Simulation summary

1. regular Si-Ge bond near the interface of SiO2 on Ge(001), 0.2 Å into the amorphous SiO2 from interface 2, total charge 0, reaction: Si-Ge + HF → Si-F + H-Ge: HISS + transition-state theory with a kT/h prefactor (remark: one path at one site in one model; an end point may not be fully relaxed; more than one step, with one saddle converged; not checked against measurements) log10 of the backward rate constant in s⁻¹, including ZPE correction, at 125 °C -11.6, log10 of the backward rate constant in s⁻¹, including ZPE correction, at 400 °C -1.4
2. an O vacancy near the interface of SiO2 on the polar faces of 4H-SiC (model 4), 3.3 Å into the amorphous SiO2 from interface 1, the Si face, (0001), of 4H-SiC against SiO2, total charge 0, reaction: Si-Si + a free H atom → Si• + H-Si, or a bridge of H: HSE06 + transition-state theory with a kT/h prefactor (remark: one path at one site in one model; may include a change elsewhere in the stack; not checked against measurements) log10 of the backward rate constant in s⁻¹, including ZPE correction, at 125 °C -13.0, log10 of the backward rate constant in s⁻¹, including ZPE correction, at 400 °C -2.2